Calculated properties

Formula	Space group	Theory	Bulk modulus [GPa]
Nb₂LaKO₆	No. 123	MACE-MPA-0 (machine-learned potential)	176
Zn₂AuCuGe₂	No. 160	PET-OMat-S (machine-learned potential)	85